1. NbP2 (P6/mmm): GGA-PBE average DOS within approximately ±0.2 eV of the Fermi level 0.704 states/eV per atom, mean Fermi speed 6.251 10⁵ m/s
2. HfV3N4 (P4/mmm): r²SCAN average DOS within approximately ±0.2 eV of the Fermi level 0.800 states/eV per atom, arithmetic mean of the Voigt and Reuss shear moduli 157.0 GPa, polycrystalline Young's modulus (Hill) 398.6 GPa, stiffness matrix element C11 497.6 GPa, stiffness matrix element C12 238.4 GPa, stiffness matrix element C13 146.0 GPa
3. CdYGe (P6₃/mmc, No. 194): GGA-PBE average DOS within approximately ±0.2 eV of the Fermi level 0.501 states/eV per atom
4. antifluorite SnMg₂ (Fm3̄m, No. 225), (001)-plane biaxial strain: +3%, cell clamped out of plane: WC+SOC average DOS within approximately ±0.2 eV of the Fermi level 0.105 states/eV per atom
5. MoW₂Ta (F4̄3m, No. 216): PBE+SOC average DOS within approximately ±0.2 eV of the Fermi level 0.426 states/eV per atom, mean Fermi speed 6.965 10⁵ m/s
6. AgBaAs (P-6m2): GGA-PBEsol average DOS within approximately ±0.2 eV of the Fermi level 0.116 states/eV per atom, mean Fermi speed 2.052 10⁵ m/s
7. B1 YSb, in the unit cell of LaSb: GGA-PBE average DOS within approximately ±0.2 eV of the Fermi level 0.128 states/eV per atom
8. WVCN (R3m, No. 160): GGA-PBE average DOS within approximately ±0.2 eV of the Fermi level 0.440 states/eV per atom, mean Fermi speed 4.536 10⁵ m/s
9. rock-salt ZrC (Fm-3m): r²SCAN average DOS within approximately ±0.2 eV of the Fermi level 0.134 states/eV per atom, intraband plasma frequency ωp (isotropic average) 3.212 eV, ⟨ρλ⟩ (orientational average) 32.48 10⁻¹⁶ Ω m²
10. D022-Ga₃Ti, in the unit cell of TiAl₃: GGA-PBE average DOS within approximately ±0.2 eV of the Fermi level 0.416 states/eV per atom, mean Fermi speed 4.920 10⁵ m/s
11. hcp Ag (P6₃/mmc, No. 194), (0001)-plane biaxial strain: +1%, cell clamped out of plane: r²SCAN average DOS within approximately ±0.2 eV of the Fermi level 0.278 states/eV per atom, mean Fermi speed 13.78 10⁵ m/s, intraband plasma frequency ωp (isotropic average) 9.145 eV, ħω_p,ab 9.121 eV, intraband plasma frequency ωp (E ∥ c) 9.192 eV, ⟨ρλ⟩ (orientational average) 8.572 10⁻¹⁶ Ω m² [experiment: unstrained Ag (Fm-3m): plasma energy = 9.2 eV (Drude fit with constant interband permittivity), plasma energy = 8.88 eV (Drude fit to reflectance), plasma energy = 9.12 eV (Drude model)]
12. TiZrC (R3m, No. 160): r²SCAN average DOS within approximately ±0.2 eV of the Fermi level 0.574 states/eV per atom, mean Fermi speed 3.241 10⁵ m/s
13. TiAl (Pnma), on the lattice of TiSi: r²SCAN average DOS within approximately ±0.2 eV of the Fermi level 0.740 states/eV per atom
14. Mo₂NbTa (Cmm2, No. 35): r²SCAN average DOS within approximately ±0.2 eV of the Fermi level 0.659 states/eV per atom, mean Fermi speed 6.071 10⁵ m/s, arithmetic mean of the Voigt and Reuss shear moduli 79.85 GPa, polycrystalline Young's modulus (Hill) 214.3 GPa, intraband plasma frequency ωp (isotropic average) 7.189 eV, ⟨ρλ⟩ (orientational average) 7.315 10⁻¹⁶ Ω m²
15. rocksalt ScAs (Fm3̄m, No. 225), (001)-plane biaxial strain: +2.4%, cell clamped out of plane: r²SCAN average DOS within approximately ±0.2 eV of the Fermi level 0.105 states/eV per atom, intraband plasma frequency ωp (isotropic average) 2.317 eV, ħω_p,ab 2.268 eV, intraband plasma frequency ωp (E ∥ c) 2.412 eV, ⟨ρλ⟩ (orientational average) 61.35 10⁻¹⁶ Ω m², ρλ perpendicular to the c-axis 63.61 10⁻¹⁶ Ω m²
16. GaZr₂ (I4/mcm, No. 140): DFT-LDA average DOS within approximately ±0.2 eV of the Fermi level 0.887 states/eV per atom
17. AuGaO2 (R-3m): GGA-PBEsol average DOS within approximately ±0.2 eV of the Fermi level 0.086 states/eV per atom
18. Ga₆La (Pm3̄m, No. 221): MS2 (remark: doubtful: the average over energy may be far from the value at the Fermi level itself, and can even change the other way) average DOS within approximately ±0.2 eV of the Fermi level 0.622 states/eV per atom
19. InCu₂Y (Fm3̄m, No. 225), in the unit cell of YAg₂In: WC average DOS within approximately ±0.2 eV of the Fermi level 0.413 states/eV per atom, mean Fermi speed 6.610 10⁵ m/s
20. TaTiSi (P3m1): PW91 average DOS within approximately ±0.2 eV of the Fermi level 0.700 states/eV per atom, mean Fermi speed 3.359 10⁵ m/s, intraband plasma frequency ωp (isotropic average) 3.927 eV, ħω_p,ab 4.703 eV, intraband plasma frequency ωp (E ∥ c) 1.427 eV, ⟨ρλ⟩ (orientational average) 13.63 10⁻¹⁶ Ω m²
21. Cd₂LiP₂ (I4/mmm, No. 139): GGA-PBE average DOS within approximately ±0.2 eV of the Fermi level 0.401 states/eV per atom
22. CsCl-type AgLi (Pm3̄m, No. 221): rSCAN average DOS within approximately ±0.2 eV of the Fermi level 0.274 states/eV per atom
23. B1 TiC: optB88-vdW average DOS within approximately ±0.2 eV of the Fermi level 0.146 states/eV per atom
24. L12 Zn₃Ti (Pm3̄m, No. 221): LAK average DOS within approximately ±0.2 eV of the Fermi level 0.741 states/eV per atom, mean Fermi speed 3.881 10⁵ m/s
25. AlIn₂P₃ (P3̄m1, No. 164): DFT-LDA average DOS within approximately ±0.2 eV of the Fermi level 0.449 states/eV per atom
26. MnV (Pm3̄m, No. 221): GGA-PBEsol average DOS within approximately ±0.2 eV of the Fermi level 0.351 states/eV per atom, mean Fermi speed 5.314 10⁵ m/s, arithmetic mean of the Voigt and Reuss shear moduli 127.9 GPa, polycrystalline Young's modulus (Hill) 330.6 GPa, stiffness matrix element C11 532.9 GPa, stiffness matrix element C12 131.9 GPa
27. Ti3W3Al2 (R32): r²SCAN average DOS within approximately ±0.2 eV of the Fermi level 1.016 states/eV per atom, arithmetic mean of the Voigt and Reuss shear moduli 71.11 GPa, polycrystalline Young's modulus (Hill) 188.6 GPa, stiffness matrix element C11 272.1 GPa, stiffness matrix element C12 131.8 GPa, stiffness matrix element C13 135.2 GPa
28. AlWZrC (P6₃mc, No. 186): r²SCAN average DOS within approximately ±0.2 eV of the Fermi level 0.462 states/eV per atom
29. VRuSi (F-43m), on the lattice of VCoSi: GGA-PBEsol average DOS within approximately ±0.2 eV of the Fermi level 1.285 states/eV per atom, mean Fermi speed 2.762 10⁵ m/s
30. InPt₅P (P4/mmm, No. 123): optB88-vdW average DOS within approximately ±0.2 eV of the Fermi level 0.199 states/eV per atom
31. NaCl-type LaS: PBE+D3(BJ) average DOS within approximately ±0.2 eV of the Fermi level 0.566 states/eV per atom, mean Fermi speed 6.975 10⁵ m/s
32. α′-Ag3In (Pm-3m): r²SCAN average DOS within approximately ±0.2 eV of the Fermi level 0.283 states/eV per atom, mean Fermi speed 12.99 10⁵ m/s, intraband plasma frequency ωp (isotropic average) 8.565 eV, ⟨ρλ⟩ (orientational average) 9.162 10⁻¹⁶ Ω m²